amorphous SiO2 with 4.1 OH per nm², band of the Si-O stretch of OH bonded to Si (the lower in wavenumber of 2 such; 2 modes per cell) at the reacting site after the step O-H* + SiMe3(OMe) → O-SiMe2(OMe)* + CH4, 1.5 nm² cell by DFT-PBEsol (remark: such values missed their lab check in r2SCAN+rVV10; one small patch, and a learned potential made the glass; the product may have lower forms) => intensity-weighted centroid of the harmonic frequencies 941 cm^-1